Calculated properties

CoIr<sub>3</sub> [#194] by r²SCAN -> atomic volume 14 Å³/atom
Tb4RuGa12 [Im-3m], (111) surface by PET-MAD, on structures that it relaxed and DFT didn't (remark: on (111), next to Ga and Tb) -> dissociative adsorption barrier of gas-phase N<sub>2</sub> (MLIP, on MLIP-relaxed structures) 1.35 eV, N<sub>2</sub> dissociation barrier from the adsorbed state, with energies and relaxed structures from a machine-learned interatomic potential 2.71 eV, N<sub>2</sub> dissociation TS energy from a machine-learning potential on structures it optimized 1.346 eV, N<sub>2</sub> dissociation final-state energy E<sub>FS</sub> (adjacent fragments, ML potential energies and geometries) -0.32 eV
Li<sub>2</sub>Au<sub>4</sub>In<sub>3</sub> [#12], (001)-oriented surface by r²SCAN -> vacuum work function 4.3 eV
YZr<sub>5</sub>N<sub>4</sub> [#12], carbon in an interstitial position (C<sub>i</sub>) by r²SCAN -> C binding energy (one added atom) 2.64 eV, partial atomic volume of a single added C atom 1.1 Å3, change in total cell magnetisation on addition of one carbon atom 0.00 μB
SrCoRuO<sub>5</sub> [#14], ion: Cu, by: interstitial, directions: 1 by r2SCAN+U (on a learned potential's structures, which DFT didn't relax again where its forces were small, with any size correction from that potential's own relaxations) (remark: here with no correction for the supercell's size) -> migration energy E<sub>m</sub> of Cu_i along the easiest route 1.359 eV
RbInH<sub>2</sub> [#63], neutral indium vacancy (V<sub>In</sub>) by r2SCAN+rVV10 -> net moment change per monovacancy (ΔM<sub>vac</sub>) 0.00 μB
CuTa<sub>2</sub>S<sub>4</sub> [#156] by r²SCAN -> shear modulus of elasticity 32 GPa, E-modulus 81 GPa
Ruddlesden–Popper Sr3Ti2O7 [I4/mmm], neutral O vacancy, O-rich by r²SCAN -> formation enthalpy 4.5 eV
La<sub>3</sub>Si [#62], (010)-oriented surface by r²SCAN -> specific surface energy 0.8 J/m²
CsTm2Cu3Se5 [Cmcm] by r2SCAN+rVV10 (remark: 4f moments left out) -> net magnetic moment μ 0.0 Bohr magnetons per atom
NbBrCl<sub>4</sub> [#2], (10-2)-oriented surface by r2SCAN+rVV10 -> specific surface energy 0.1 J/m²
ZnHfO<sub>3</sub> [#148] by HSE -> calculated direct band gap 5.99 eV
Al<sub>2</sub>BiP [#122], nickel substitutional on aluminum (Ni<sub>Al</sub>) by r2SCAN+rVV10, against HSE06's band edges -> acceptor charge transition level referenced to the VBM 0.47 eV, trap depth of the deepest defect level, relative to the nearest band edge 0.47 eV
Ta<sub>18</sub>AgGe<sub>11</sub> [#5] by r²SCAN -> atomic volume 17 Å³/atom
BaLa<sub>2</sub>O<sub>4</sub> [#227] by r2SCAN+rVV10 -> atomic volume 20 Å³/atom
Ca3Pd2AsP2 [Cmcm] by r²SCAN -> bulk modulus B 72 GPa